Crystal; Symmetry; Functional; Plasma frequency [eV]; Rms Fermi velocity [×10⁵ m/s]; Resistivity times mean free path [×10⁻¹⁶ Ω m²]; Lowest plasma frequency [eV]; Highest plasma frequency [eV]; Resistivity times mean free path along best axis [×10⁻¹⁶ Ω m²]
MoPd6Al; P4/mmm; DFT-r2SCAN; 2.88; 3.35; 22.2; 1.79; 3.29; 17.5